scandium sesquisulfide (Fddd), under biaxial strain of +2.4% in the (001) plane | HSE06 hybrid DFT | distance from scandium to the furthest atom in its first coordination sphere 2.669 Å | out-of-plane strain normal to (001) -1.118 %
Al2Sc2YN5 (C2/m), under biaxial strain of +1% in the (001) plane | r2SCAN meta-GGA | distance from scandium to the furthest atom in its first coordination sphere 2.349 Å | out-of-plane strain normal to (001) -0.385 %
YSc2AlN4 (C2/m), +1% biaxial strain in the (010) plane | r2SCAN meta-GGA | distance from scandium to the furthest atom in its first coordination sphere 2.404 Å | out-of-plane strain normal to (010) -0.465 %
ScSe3 (Cmcm), -1.2% [010] uniaxial strain | r2SCAN+D3(BJ) | distance from scandium to the furthest atom in its first coordination sphere 2.944 Å | mean transverse normal strain 0.075 %
GeSc2S2Te2 (Imm2), +1.5% uniaxial strain along [010] | r2SCAN meta-GGA | distance from scandium to the furthest atom in its first coordination sphere 2.967 Å | mean transverse normal strain -0.145 %
Zr5Sc (Cm), at a pressure of 2 GPa | r2SCAN meta-GGA | distance from scandium to the furthest atom in its first coordination sphere 3.268 Å | volumetric strain -2.179 %
La4Sc4Ge4CN (Cmmm), +1.6% uniaxial strain along [100] | r2SCAN meta-GGA | distance from scandium to the furthest atom in its first coordination sphere 2.253 Å | mean transverse normal strain -0.260 %
Sc4P3S (Cmmm), +0.8% biaxial strain in the (100) plane | r2SCAN meta-GGA | distance from scandium to the furthest atom in its first coordination sphere 2.692 Å | out-of-plane strain normal to (100) -0.454 %